Simulation summary

| Compound | Symmetry | System | Functional | Net moment [μB per atom] |
|---|---|---|---|---|
| VWN₂ | R3̄m | lattice parameters set to ZrWN₂ values | AM05 | 0.4 |